First-principles data

formula & case & method & remark & quadrupolar coupling constant C_Q for nitrogen-14 [MHz] \\
\hline
aluminum nitride & B_Al–C_N center, charge +2, spin 1/2, about Cs symmetry, nucleus: N with 1 B at 1.51 Å and 3 Al at 1.92 to 2.00 Å, 2.57 Å from the atom with the most spin, mean of 2 alike & r2SCAN on HSE06 geometries & the sign means little, as η is near 1 & -1.22 \\